[r2SCAN] LaYMgGa in F-43m: nearest neighbours (La–Ga) = 3.26 Å, nearest neighbours (Y–Mg) = 3.26 Å
[r2SCAN] Y8P4Se3S in R-3m: nearest neighbours (Y–P) = 2.77 Å, nearest neighbours (Y–S) = 2.90 Å, nearest neighbours (Y–Se) = 2.93 Å